rev-vdW-DF2 run on CdSe2Ta [P-6m2] finished: volume per atom = 23.7 Å3/atom
GLLB-SC run on AlBN2 [P3m1] (remark: doubtful) finished: conduction-band effective mass = 1.16 m_0
WC run on NbSbO5 [Cc], -1.6% biaxial strain in the (001) plane finished: theoretical energy gap = 2.17 eV
DFT (PBEsol) run on CdCuO2 [P-4m2] finished: θD^el = 303.6 K
WC run on Co3NiSi8 [Pm-3m], +2% uniaxial deformation along [110] finished: N(E) within ~0.4 eV of EF = 0.295 states/eV per atom
DFT (PBE) run on GeHfSiTe8Ti, ultrathin sheet finished: heat of formation = -0.40 eV per atom
GFN1-xTB (tight binding) run on Al2Ga3In3N8 [Cm], +3% (100) biaxial strain finished: strain energy = 12.65 meV atom⁻¹, mean in-plane normal stress in the tension-positive convention = 4.496 GPa
DFT (PBE) run on O3SiZn [R32] (remark: doubtful) finished: orientationally averaged effective hole mass (harmonic average) = 1.295 m_0